Simulation summary

## cubic Li (Im-3m)
r²SCAN results
shear modulus: 5 GPa
Young's modulus: 12 GPa
lab value: shear modulus 4.3 GPa (bcc), Young's modulus 11.7 GPa (bcc)